First-principles data

Calculations on MgZrNi4 (space group F-43m) with rVV10 yield an E$_f$ of -0.42 eV per atom.
With RPA@r2SCAN, we obtain for vanadium digermanide (space group I4/mmm) an E$_f$ of -0.12 eV per atom.
Calculations on Ba2Au3Al4As (space group P-4m2) with r2SCAN yield an E$_f$ of -0.66 eV per atom.
Calculations on Mo4AlRuN2 (space group P-6m2) (1 + 1 superlattice) with RPA@r2SCAN yield an E$_f$ of -0.18 eV per atom.
With r2SCAN, we obtain for Au$_2$NiSr (space group R3m) an E$_f$ of -0.38 eV per atom.
Calculations on Te$_2$TiZr (space group P$\bar{6}$m2) ((4+4) SL) with PBEsol yield an E$_f$ of -0.85 eV per atom.
With r2SCAN, we obtain for Ca$_6$GeO$_2$Sn (space group Pmma) ((2+2) SL) an E$_f$ of -1.78 eV per atom.
With MACE-MPA-0 (machine-learned potential), we obtain for TaTiSi2 (space group Pmc21) (2 + 2 superlattice) an E$_f$ of -0.62 eV per atom.
Calculations on CaLaTe$_2$ (space group P4/mmm) with r2SCAN yield an E$_f$ of -1.85 eV per atom.
With PBEsol, we obtain for BaAlSnH (space group P3m1) an E$_f$ of -0.54 eV per atom.
Calculations on 1T-hafnium(IV) telluride (space group P$\bar{3}$m1) with r2SCAN+D3(BJ) yield an E$_f$ of -0.99 eV per atom.
With SCAN, we obtain for LaORh$_2$Si$_2$ (space group I4/mmm) (remark: doubtful: it includes the strain energy of another functional's geometry) an E$_f$ of -1.63 eV per atom.